Computed values

At the r²SCAN on HSE06 geometries level, the fluorine-barium pair (F_O–Ba_Hf) in monoclinic hafnia (P2₁/c, #14) (charge 0, spin 1/2, on the O site with 3 Hf at a mean 2.08 Å, about C1 symmetry, nucleus: F with 2 Hf at 2.06 to 2.19 Å and 1 Ba at 2.40 Å, part of the defect, 4.95 Å from the atom with the most spin) (remark: this charge is never the stable one) shows a net unpaired spin inside the atomic Voronoi polyhedron of 0.000 electrons.
At the PBEsol on HSE06 geometries level, the titanium-magnesium pair (Ti_Si–Mg_Si) in 4H-silicon carbide (4H polytype, charge 0, spin 1, on the quasi-cubic site of Si and the quasi-cubic site of Si, about C1 symmetry, nucleus: Ti with 4 C at 1.91 to 2.03 Å, part of the defect, 4.98 Å from the atom with the most spin) (remark: the ground state is unsure) shows a net unpaired spin inside the atomic Voronoi polyhedron of 0.044 electrons.